First-principles data

Ru(0001)-(2×2) with 0.25 ML of O in hcp sites, I atom (bonded to 3 Ru of the surface) of reacted HI (split into I (on Ru) and H (on Ru)), coverage = 0.99/nm2
functional: PBEsol ΔSCF on r2SCAN+rVV10 geometries
remark: its lab check passed, but had no case like this; other products may be lower
I 3d5/2 binding energy (referenced to the Fermi level, calibrated to one measured line): 619.79 eV